{"compound": "ferroelectric orthorhombic ZrO2", "system": "Cd(Zr)", "method": "DFT-r2SCAN", "remark": "this charge state isn't settled", "dNN(Cd–O) at q = +1 [angstrom]": 2.12, "off-center displacement of Cd (charge state +1) [angstrom]": 0.07}